With HSE06 on r2SCAN geometries, we obtain for an In atom (bonded to 6 O; 3.62 Å from the defect) at interstitial H (charge +1; as a hydroxyl; nearest metals Zn at 2.3 Å, Zn at 2.6 Å, In at 2.6 Å, In at 2.6 Å and Ga at 2.8 Å) in amorphous InGaZnO_x (In/Ga/Zn molar ratio 5/1/3) (remark: such values missed their lab check, which had only other elements; a learned potential made the glass) a ¹¹⁵In quadrupolar coupling constant C_Q of 166 MHz.